DFT-r2SCAN run on Ge dangling bond backed by Si_2Ge, with added Cl, in the interface region of SiO2 on a strain-relaxed Si0.75Ge0.25(001) substrate, z = 0.9 Å into Si0.75Ge0.25, with z = 0 at interface 1 (remark: one site in one model; the site was built around H, so may be tight; a lower structure may be missing; not checked against measurements) finished: passivation energy ΔE_pass w.r.t. molecular Cl2 at E_F − E_VBM = E_g/2 in Si0.75Ge0.25 (< 0 if exothermic) = -2.06 eV, ΔE_pass for HCl → 1/2 H2 passivation (exothermic < 0), E_F at midgap of Si0.75Ge0.25 = -1.10 eV